With GAM, we obtain for Cu6InSn in Fm-3m a density of states within about 0.2 eV of the Fermi energy of 0.292 states/eV per atom.
Measurements on MnTe (NiAs type, P63/mmc) find an ordered moment of 5 μB (for Mn). With PBEsol, we obtain for MnTe in P42/mnm (remark: not the ground state) a density of states within about 0.2 eV of the Fermi energy of 0.509 states/eV per atom, a DOS spin polarization near E_F of -54.94 % and a highest spin moment of any atom of 4.411 μB.